the reaction Rh(EtCp)(chd)* + H* → Rh(chd)* + EtCpH* on Rh(211) precovered with 11.2 H per nm², 1.78 nm² cell, EtCpH: 1-ethylcyclopentadiene, chd: 1,3-cyclohexadiene; rev-vdW-DF2 (remark: this method missed its lab check on clean surfaces' barriers; an earlier saddle may be higher); E$_{a}$ relative to separately adsorbed reactants: 0.76 eV